First-principles data

## amorphous InGaZnO4 (cooled at 3 K/ps), O atom (neighbours Ga at 1.84 Å (which has 4 O), Ga at 1.97 Å (5 O), In at 2.15 Å (6 O)), defect-free, quenched sample 8, 1 eV broadening, energy scale calibrated to ZnO's measured peak
r²SCAN with half a core hole results
remark: such values missed their lab check; a learned potential made the glass
photon energy at which the O K-edge absorption cross section first reaches 0.25 Mb: 532.03 eV
intensity-weighted mean energy of the O K-edge absorption (528–548 eV): 539.13 eV
O K-edge XANES peak energy (peak 1 of 4): 534.4 eV
O K-edge absorption peak energy (2nd of 4 peaks): 537.1 eV
photon energy at the 3rd of 4 O K-edge absorption maxima: 539.8 eV
X-ray absorption peak energy Ep (O K edge, 4th of 4 peaks): 543.5 eV